DFT results

freestanding (101)-oriented tetragonal Hf0.5Zr0.5O2 (P42/nmc) thin film with a thickness of 5 cation layers, indices defined for lattice constants 3.6, 3.6, 5.2 Å, hafnium and zirconium occupying alternate planes, double-sided adsorption with 2 H2O per side in a 45 Å² cell
functional: LDA on r2SCAN+rVV10 geometries
remark: not checked against measurements; it may have no barrier to the lower form; only metastable
ΔE vs. bulk m-phase (P21/c) and free H2O at 0 K: 155.5 meV per cation

freestanding (-111)-oriented monoclinic HfO2 (P21/c) thin film with a thickness of 5 cation layers, 6 H2O adsorbed on each surface per 44 Å² cell
functional: r2SCAN on r2SCAN+rVV10 geometries
remark: not checked against measurements
ΔE vs. bulk m-phase (P21/c) and free H2O at 0 K: -243.1 meV per cation

a free-standing (100) film of 8 cation layers cut from polar orthorhombic (Pca21) ZrO2, polar axis c, with 2 H2O taken up on each face per 26 Å² cell
functional: PBEsol on r2SCAN+rVV10 geometries
remark: not checked against measurements
ΔE vs. bulk m-phase (P21/c) and free H2O at 0 K: 13.7 meV per cation
parent bulk phase energy with the monoclinic (P21/c) bulk set to zero: 52.3 meV per cation